First-principles data

Q: What does HSE06 give for a Tc atom occupying a Ga lattice site in wurtzite GaN (space group #186) (charge +1, spin 1/2, about Cs symmetry, nucleus: Ga with 4 N at 1.94 to 1.98 Å, 3.26 Å from the atom with the most spin)?
A: The ⁶⁹Ga quadrupole coupling constant is 11.2 MHz, the EFG asymmetry parameter η is 0.16, the Voronoi spin population of the atom is 0.007 electrons, the spin-up minus spin-down s occupation in the atom's PAW sphere is 0.003 electrons, the l = 1 component of the spin population in the atom's PAW sphere is 0.006 electrons and the d-orbital spin population in the atom's PAW sphere is 0.001 electrons.